Task: estimate the PET-OMAD-S (machine-learned potential) result for tetragonal Rh2ZnIn5(0 0 1) surface (P42/m) (7.1 Å thin film).
Answer: surface energy 1.29 J/m2

Q: What does r2SCAN+rVV10 give for rhombohedral PtNiF2(11-20) surface (R-3m) (8.4 Å thin film)?
A: The surface energy is 0.89 J/m2.

Task: estimate the r2SCAN+D3(BJ) result for tetragonal Ti5Zn2Al(1 0 0) surface (I4/mmm) (7.9 Å thin film) (remark: doubtful: it includes the strain energy of another functional's geometry).
Answer: surface energy 2.25 J/m2

Task: estimate the r2SCAN+SOC result for monoclinic Hf3ZrC2N2(0 1 0) surface (C2/m) (4.9 Å thin film) (remark: doubtful: it includes the strain energy of another functional's geometry).
Answer: surface energy 3.53 J/m2

Task: estimate the MACE-MPA-0 (machine-learned potential) result for rhombohedral Cr2ZnC(11-20) surface (R-3m) (7.0 Å thin film).
Answer: surface energy 2.31 J/m2

Q: What does rev-vdW-DF2 give for trigonal Li2TiN2(11-20) surface (P-3m1) (4.6 Å thin film) (remark: doubtful: it includes the strain energy of another functional's geometry)?
A: The surface energy is 2.15 J/m2.

Q: What does PET-MAD-S 1.6+D3(BJ) (machine-learned potential) give for the (11-20) surface of Cd3Zn2S2Te3 (R3m) (8.5 Å film)?
A: The surface energy is 0.32 J/m2.

Task: estimate the DFT (r2SCAN) result for tetragonal Zr5Te4(1 0 1) surface (I4/m) (7.2 Å thin film).
Answer: surface energy 1.18 J/m2

Task: estimate the hybrid DFT (HSE06) result for rhombohedral HfTaCN(11-20) surface (R-3m) (7.9 Å thin film) (remark: doubtful: it includes the strain energy of another functional's geometry).
Answer: surface energy 3.22 J/m2

Task: estimate the hybrid DFT (HSE06) result for the (110) surface of W2Mo (I4/mmm) (11.1 Å film) (remark: doubtful: it includes the strain energy of another functional's geometry).
Answer: surface energy 3.64 J/m2

Task: estimate the DFT (PBEsol) result for tetragonal Zr5Fe4Co(1 0 1) surface (P4/mmm) (9.2 Å thin film).
Answer: surface energy 2.56 J/m2

Task: estimate the HSE12s result for orthorhombic Fe5As(0 1 0) surface (Cmmm) (17.8 Å thin film) (remark: doubtful: it includes the strain energy of another functional's geometry).
Answer: surface energy 2.21 J/m2

Task: estimate the LDA (VWN) result for tetragonal CaRu2As2(1 0 0) surface (I4/mmm) (8.3 Å thin film) (remark: doubtful: it includes the strain energy of another functional's geometry).
Answer: surface energy 1.76 J/m2

Q: What does MACE-MPA-0 (machine-learned potential) give for hexagonal Zr3In(10-10) surface (P63/mmc) (10.8 Å thin film)?
A: The surface energy is 1.61 J/m2.

Q: What does hybrid DFT (HSE06) give for rhombohedral InGa4P2Sb3(11-20) surface (R3m) (8.4 Å thin film) (remark: doubtful: it includes the strain energy of another functional's geometry)?
A: The surface energy is 0.51 J/m2.

Task: estimate the PET-MAD-S 1.6 (machine-learned potential) result for tetragonal WZnAl2(1 0 0) surface (I-4m2) (5.5 Å thin film).
Answer: surface energy 2.39 J/m2

Q: What does vdW-DF-C09 give for orthorhombic ScPdP(0 0 1) surface (Pnma) (11.2 Å thin film) (remark: doubtful: it includes the strain energy of another functional's geometry)?
A: The surface energy is 2.23 J/m2.

Q: What does EAM (force field) give for tetragonal Ti4CoCu3(1 0 0) surface (I4mm) (10.7 Å thin film)?
A: The surface energy is 1.55 J/m2.

Task: estimate the vdW-DF2 result for monoclinic CuVO3(0 1 0) surface (Cm) (6.3 Å thin film) (remark: doubtful: it includes the strain energy of another functional's geometry).
Answer: surface energy 0.78 J/m2

Q: What does PET-OMAD-S (machine-learned potential) give for the (11-20) surface of Sc3Zr (P-6m2) (9.8 Å film)?
A: The surface energy is 1.38 J/m2.

Q: What does MS1 give for orthorhombic tellurium(IV) oxide(1 0 0) surface (Ima2) (10.4 Å thin film) (remark: doubtful: the cells may differ in a second way, such as a distortion that only some of them made, so their differences needn't come from the stated change)?
A: The surface energy is 0.39 J/m2.

Task: estimate the PET-OMat-S (machine-learned potential) result for orthorhombic CaMn2NP(1 0 0) surface (Cmcm) (5.3 Å thin film).
Answer: surface energy 1.55 J/m2

Task: estimate the r2SCAN+SOC result for tetragonal VPt4(1 1 0) surface (I4/m) (13.0 Å thin film) (remark: doubtful: it includes the strain energy of another functional's geometry).
Answer: surface energy 2.36 J/m2

Q: What does hybrid DFT (HSE06) give for tetragonal Hf2MnB2(1 0 1) surface (P4/mbm) (4.4 Å thin film) (remark: doubtful: it includes the strain energy of another functional's geometry)?
A: The surface energy is 3.30 J/m2.

Q: What does WC give for the (110) surface of Zr2Pd2AlSb (I-42d) (4.4 Å film) (remark: doubtful: it includes the strain energy of another functional's geometry)?
A: The surface energy is 1.78 J/m2.

Task: estimate the DFT (PBEsol) result for the (110) surface of Bi2Ge2O7 (C2/m) (11.3 Å film).
Answer: surface energy 0.50 J/m2

Task: estimate the DFT (LDA) result for tetragonal lithium aluminum ditelluride(1 1 0) surface (I-42d) (6.7 Å thin film) (remark: doubtful: it includes the strain energy of another functional's geometry).
Answer: surface energy 0.47 J/m2

Q: What does DFT (PBEsol) give for tetragonal Mg3Ir2Ag(1 1 0) surface (P4/mmm) (9.0 Å thin film)?
A: The surface energy is 1.56 J/m2.

Q: What does revTPSS give for tetragonal RuAl2(0 0 1) surface (I4/mmm) (16.8 Å thin film)?
A: The surface energy is 1.89 J/m2.

Task: estimate the HISS result for the (11-20) surface of Ga4BAs4Sb (R3m) (3.9 Å film) (remark: doubtful: it includes the strain energy of another functional's geometry).
Answer: surface energy 0.40 J/m2

Task: estimate the DFT (r2SCAN) result for cubic ZrIrCoZn(1 1 0) surface (F-43m) (6.5 Å thin film).
Answer: surface energy 2.13 J/m2

Q: What does DFT (PBEsol) give for rhombohedral Nb3N2(10-11) surface (R-3c) (6.5 Å thin film)?
A: The surface energy is 2.73 J/m2.